We ran PBE0-D3(BJ)/SMD//B3LYP-D4 on rupture of the silicon–oxygen bond of the low-k organosilicate model compound Si(CH<sub>3</sub>)(OH)<sub>2</sub>-OSiH<sub>3</sub> by the F⁻ anion in an aqueous medium (no further explicit waters, etchant at 1 mol/L, associative path) (remark: this method missed its lab check; the change with temperature is unreliable; with so few waters the barrier may be far off) and found that its log10(k<sub>Eyring</sub>/s⁻¹) per bond at 80 °C with 1 mol/L etchant is 6.9.

When the aqueous cleavage of the Si-C bond of Si(OH)2-CH2 in the ring Si(OH)2CH2(SiH2CH2) (a cluster model of SiC or SiCO) by HF (3 further explicit waters, etchant at 1 mol/L, associative path) is calculated with ωB97M-V/C-PCM//B3LYP-D4 (remark: this method missed its lab check; the change with temperature is unreliable), the log10(k<sub>Eyring</sub>/s⁻¹) per bond at 80 °C with 1 mol/L etchant is -4.7.

When OH⁻-induced Si–N bond scission at the SiF<sub>2</sub>-NH unit of the silicon nitride model ring SiF<sub>2</sub>NH(SiH<sub>2</sub>NH)<sub>3</sub> in water (3 further explicit waters, etchant at 1 mol/L, associative path) is calculated with PBE0-D3(BJ)/SMD//B3LYP-D4 (remark: this method missed its lab check; the change with temperature is unreliable; ωB97M-V's Si-N barriers are far below those from measured etch rates), the log10(k<sub>Eyring</sub>/s⁻¹) per bond at 80 °C with 1 mol/L etchant is 4.2.

When the aqueous cleavage of the Si-O bond of Si(CH3)F2-OSiH3 (a cluster model of a low-k organosilicate) by water (3 further explicit waters, in pure water, associative path) is calculated with DLPNO-CCSD(T)/CBS//B3LYP-D4 plus ωB97M-V/SMD solvation (remark: this method missed its lab check; the change with temperature is unreliable), the decadic logarithm of the Eyring–Polanyi rate per bond in s⁻¹ at 80 °C in neat water is -1.3 and the decadic logarithm of the Eyring–Polanyi rate per bond in s⁻¹ at 160 °C in neat water is -0.3.

When the Ti-N bond-breaking reaction in wet etching of an oxidized titanium nitride surface (modeled as the cluster Ti(OH)<sub>3</sub>-NHTi(OH)<sub>3</sub>) by aqueous HBr (3 further explicit waters, etchant at 1 mol/L, its parts already together, a path on which the metal first binds the new group) is calculated with PBE0-D3(BJ)/SMD//B3LYP-D4 (remark: this method missed its lab check; the change with temperature is unreliable; rough, as its top isn't a saddle; the metal has fewer neighbors than in many solids, so may react far more easily than its film; the metal may hold too few waters; ωB97M-V's barriers on metals are below measured ones; forms with a further bridge, which can be much lower, were left out), the lg(k/s⁻¹) per bond from Eyring theory at 80 °C and c(preassociated etchant) = 1 mol/L is 9.0.

We ran r2SCAN-D4/SMD//B3LYP-D4 on F⁻ attack, with NH<sub>4</sub>⁺, on the Si-Si bond of SiH(OH)-Si in water, at an edge site of a ten-atom Si cluster capped with H that models a Si(100) surface (3 further explicit waters, etchant at 1 mol/L, its parts already together, associative path) (remark: this method missed its lab check; the change with temperature is unreliable; B3LYP-D4 and ωB97M-V disagree, so the saddle may be misplaced) and found that its lg(k/s⁻¹) per bond from Eyring theory at 80 °C and c(preassociated etchant) = 1 mol/L is 4.0.

We ran r2SCAN-D4/SMD//B3LYP-D4 on Ge–Ge bond rupture on OH⁻ attack in aqueous medium (germanium represented by the cluster Ge(GeH<sub>3</sub>)(OH)<sub>2</sub>–GeH<sub>3</sub>) (1 further explicit water, etchant at 1 mol/L, associative path) (remark: this method missed its lab check; the change with temperature is unreliable; with so few waters the barrier may be far off; ωB97M-V's barriers for Ge and SiGe are far above those from measured etch rates) and found that its log10(k<sub>Eyring</sub>/s⁻¹) per bond at 80 °C with 1 mol/L etchant is 5.2.

When H<sub>2</sub>O<sub>2</sub>-mediated cleavage of the Hf–N bond in aqueous solution (O–O bond preserved, oxidised hafnium nitride surface modelled as a HfF<sub>3</sub>-NH<sub>2</sub> cluster) (3 further explicit waters, etchant at 1 mol/L, a path on which the metal first binds the new group) is calculated with r2SCAN-D4/SMD//B3LYP-D4 (remark: this method missed its lab check; the change with temperature is unreliable; the metal has fewer neighbors than in many solids, so may react far more easily than its film; the metal may hold too few waters; ωB97M-V's barriers on metals are below measured ones), the log10(k<sub>Eyring</sub>/s⁻¹) per bond at 80 °C with 1 mol/L etchant is 6.1.